Computed values

Formula	Symmetry	experiment	Method	Bulk modulus [GPa]
GaBe4O4N	Imm2	-	DFT-r2SCAN	206
Mg13Se7S6	R-3	-	DFT-r2SCAN	71
CsSrI3 (cesium strontium iodide)	Cmcm	-	DFT-r2SCAN	13
SnP2S6	Cc	-	r²SCAN+rVV10	20
HfGe2 (hafnium digermanide)	Fddd	-	DFT-r2SCAN	123
Mg4GeSe5	I4/m	-	r²SCAN+rVV10	67
InLaTe	P4/nmm	-	r²SCAN+rVV10	51
PtLiAsO5	P-1	-	DFT-r2SCAN	86
Be2W	P6_3/mmc	-	DFT-r2SCAN	229
WVYNaO6	P2_1	-	r²SCAN+U	148
K2HfTe2Cl	P-3m1	-	r²SCAN+rVV10	34
MgGaSiN3	Cc	-	DFT-r2SCAN	191
YBiSb2O8	P2/c	-	DFT-r2SCAN	69
bixbyite In2O3	Ia-3	bulk modulus 178.9 GPa (cubic)	r²SCAN+rVV10	174
full-Heusler SnPd2Sc	-	-	DFT-PBEsol	143
Ba2GeP2N6	C222_1	-	r²SCAN+rVV10	124